| Compound | Symmetry | System | Theory | Remark | E(ε) − E(0) [meV per atom] | Average in-plane stress (tensile positive) [GPa] |
|---|---|---|---|---|---|---|
| bromine monochloride | Cmcm | (100) in-plane biaxial strain of +0.5% | rVV10 | doubtful: it relaxed to a cell whose proportions differ from the given one's by over 8% | 0.163 | 0.209 |